{"compound": "monoclinic Sn2Ge3SiC2", "space_group": "#6", "method": "r2SCAN meta-GGA", "avg. NN distance (Ge) [angstrom]": 2.100, "avg. NN distance (Sn) [angstrom]": 2.445}
{"compound": "monoclinic Sn2Si4GeC", "space_group": "#6", "method": "r2SCAN meta-GGA", "avg. NN distance (Ge) [angstrom]": 2.375, "avg. NN distance (Si) [angstrom]": 2.131}
{"compound": "monoclinic Sn3Ge2SiC2", "space_group": "#6", "method": "r2SCAN meta-GGA", "avg. NN distance (Ge) [angstrom]": 2.171, "avg. NN distance (Sn) [angstrom]": 2.390}
{"compound": "monoclinic SnGe3C", "space_group": "#8", "method": "r2SCAN meta-GGA", "avg. NN distance (Ge) [angstrom]": 2.227}
{"compound": "orthorhombic Mg6Si3Ge", "space_group": "#38", "method": "r2SCAN meta-GGA", "avg. NN distance (Ge) [angstrom]": 2.395}
{"compound": "monoclinic SnGe2Si2C", "space_group": "#8", "method": "r2SCAN meta-GGA", "avg. NN distance (Ge) [angstrom]": 2.196, "avg. NN distance (Sn) [angstrom]": 2.233}